Simulation summary

| compound | case | theory | remark | result |
|---|---|---|---|---|
| clean Si-Co-Si trilayer-terminated CoSi₂(111) | surface Si atom (bonded to 3 Co and 2 Si, and to N of the adsorbate; level with the adsorbate-free surface's top heavy atom; one of 3 alike) beside intact adsorbed Ti(NMe2)4, at a coverage of 0.91/nm² | PBEsol ΔSCF on r²SCAN+rVV10 geometries | its lab check passed, but had no case like this | Si 2p3/2 XPS peak position on a Fermi-referenced binding-energy scale calibrated with one measured line 99.56 eV; Si 2p3/2 BE shift from the substrate signal -0.01 eV |
| bare NiSi(010), in the setting Pnma, whose b is the shortest axis | surface Si atom (bonded to 4 Ni, and to O of the adsorbate; 0.1 Å above the adsorbate-free surface's top heavy atom) beside reacted NO (split into N (on Ni and Si) and O (on Si)), coverage 0.89 per nm² | RPBE ΔSCF on r²SCAN+rVV10 geometries | its lab check passed, but had no case like this; the thin slab distorts; the surface is metastable, as it has a lower form; other products may be lower | Si 2p3/2 XPS peak position on a Fermi-referenced binding-energy scale calibrated with one measured line 99.87 eV; Si 2p3/2 BE shift from the substrate signal 0.19 eV |
| Si(100)-(2×1), with one H on each dimer atom | surface Si atom (bonded to H and 3 Si; 1.3 Å below the adsorbate-free surface's top heavy atom) beside reacted NF3 (split into FN (on Si) and 2 × F (on Si)), coverage 0.85 per nm² | r²SCAN ΔSCF on r²SCAN+rVV10 geometries | other products may be lower | Si 2p3/2 binding energy (referenced to the vacuum level of the adsorbate-free surface, calibrated to one measured line) 103.67 eV; Si 2p3/2 BE shift from the substrate signal -0.18 eV; initial-state component of the Si 2p3/2 binding energy shift with respect to the substrate line -0.44 eV; final-state (screening) contribution to the Si 2p3/2 binding energy shift from the substrate line 0.26 eV |
| non-crystalline SiO₂ carrying 4.1 OH per nm² of surface | Si atom (in a molecule with no bond to the surface; bonded to 3 O and C) of intact adsorbed Si(nPr)(OMe)3, at a coverage of 0.69/nm² | r²SCAN ΔSCF on r²SCAN+rVV10 geometries | its lab check passed, but had no case like this; one small patch, and a learned potential made the glass; the surface is metastable, as it has a lower form | Si 2p3/2 binding energy (referenced to the vacuum level of the adsorbate-free surface, calibrated to one measured line) 107.46 eV; Si 2p3/2 BE shift from the substrate signal -1.40 eV; initial-state component of the Si 2p3/2 binding energy shift with respect to the substrate line -1.35 eV; final-state (screening) contribution to the Si 2p3/2 binding energy shift from the substrate line -0.05 eV |
| bare β-Si3N4(0001) | surface Si atom (bonded to 3 N, and to N of the adsorbate; 0.3 Å below the adsorbate-free surface's top heavy atom) beside intact adsorbed NH3, coverage 0.67 per nm² | HSE06 ΔSCF on r²SCAN+rVV10 geometries | its lab check passed, but had no case like this; the surface is metastable, as it has a lower form | Si 2p3/2 binding energy (referenced to the vacuum level of the adsorbate-free surface, calibrated to one measured line) 106.96 eV; Si 2p3/2 BE shift from the substrate signal 0.15 eV |
| surface-fluorinated α-Al₂O₃(0001) bearing 15.3 bridge-bonded F per nm² | Si atom (in SiH2; bonded to 2 H, and to F and Al of the surface) of reacted SiH2 (turned into FH2Si (with F from the slab, on Al)), at a coverage of 0.73/nm² | r²SCAN ΔSCF on r²SCAN+rVV10 geometries | its lab check passed, but had no case like this; other products may be lower | Si 2p3/2 binding energy (referenced to the vacuum level of the adsorbate-free surface, calibrated to one measured line) 106.52 eV |
| pristine (001) facet of C54-type TiSi₂ | surface Si atom (bonded to Si and 3 Ti, and to N of the adsorbate; level with the adsorbate-free surface's top heavy atom; one of 2 alike) beside intact adsorbed NO, at a coverage of 0.64/nm² | PBEsol ΔSCF on r²SCAN+rVV10 geometries | its lab check passed, but had no case like this; the thin slab distorts; the surface is metastable, as it has a lower form; at best metastable, as a reacted form is lower | Si 2p3/2 XPS peak position on a Fermi-referenced binding-energy scale calibrated with one measured line 99.84 eV; Si 2p3/2 BE shift from the substrate signal 0.69 eV |
| bare TiN(100) | Si atom (in C3H9Si; bonded to 3 C, and to N of the surface) of the adsorbed product of the step SiMe3(NMe2) → SiMe3* + NMe2*, coverage 0.86 per nm² | PBEsol ΔSCF on r²SCAN+rVV10 geometries | its lab check passed, but had no case like this; the product may have lower forms; the hole is probably overscreened in this small cell | Si 2p3/2 XPS peak position on a Fermi-referenced binding-energy scale calibrated with one measured line 101.51 eV |